Calculated properties

compound	symmetry	system	theory	remark	result
HgGaTeI	P3m1	sheet, 2 layers	r2SCAN+D3(BJ)	-	cleavage energy 0.26 J/m2
Ta6C3N	R3	boron atom occupying a carbon lattice site (site 3 of 3), 1 in 12	GGA-PBEsol	-	density of states within about 0.4 eV of the Fermi level 0.397 states/eV per atom
CoRu4Hf5	P4/mmm	(110) facet, 4.5 Å film	r²SCAN	-	surface energy 2.23 J/m2
In5Pt	I4/mcm	(110) facet, 7.0 Å film	r²SCAN	-	density of states within about 0.2 eV of the Fermi level 0.442 states/eV per atom
CoPTe	P2_1/c	-	r2SCAN+rVV10	doubtful: the gap is so narrow that the bands may be crossed or inverted	calculated smallest direct gap 0.549 eV
Pb3S2Se	Cm	N substituting for Se (site 2 of 2), 1 in 6	r²SCAN	-	lattice constant a 16.79 Å; lattice constant b 4.123 Å; lattice constant c 10.45 Å; mean distance from the doped site to its 6 nearest neighbours 2.936 Å; change in volume per atom -3.298 %
AlInPAs	P-4m2	cadmium atom occupying an aluminum lattice site, 12.5% Cd	r²SCAN	-	lattice constant a 4.089 Å; lattice constant c 11.72 Å; mean distance from the doped site to its 4 nearest neighbours 2.587 Å; change in volume per atom 1.270 %
InAgMg2S4	Cm	(010) facet, 8.1 Å film	HSE	-	ionization energy 6.39 eV
VCrMnSi	F-43m	(110) surface, 8.0 Å film	GGA-PBEsol	doubtful	net moment 0.53 μB/atom
niobium(IV) selenide (NbSe2)	P6_3/mmc	bismuth atom occupying a selenium lattice site (site 2 of 2), 1 in 32	r2SCAN+D3(BJ)-ATM+SOC	doubtful: the cells may differ in a second way, such as a distortion that only some of them made, so their differences needn't come from the stated change	substitution energy 1.97 eV
ordered Hg0.5Zn0.5S	Pna2_1	(010) facet, 11.9 Å film	r2SCAN+D4+SOC	doubtful: it includes the strain energy of another functional's geometry	surface energy 0.44 J/m2
HfCuInSe3	Cmcm	-	HSE	-	calculated widest gap near the Fermi level 1.138 eV; calculated gap between filled and empty levels 1.138 eV
CuPd2Fe	I4/mmm	(100) facet, 5.8 Å film	PET-OMat-S (machine-learned potential)	-	surface energy 1.68 J/m2
Au2Nb	P6/mmm	scandium atom occupying a niobium lattice site, 1 in 9	r2SCAN+rVV10	doubtful	substitution energy -1.77 eV
Ni2Pd3	C2/c	(110) facet, 8.2 Å film	r²SCAN	-	net moment 0.56 μB/atom
CrMoNb2N4	Pm	neutral nitrogen vacancy defect (next to 3 Mo and 3 Nb), 32-atom cell	r²SCAN	-	density of states within about 0.4 eV of the Fermi level 0.314 states/eV per atom; net spin moment of the cell 0.089 μB; largest spin moment on one atom 2.380 μB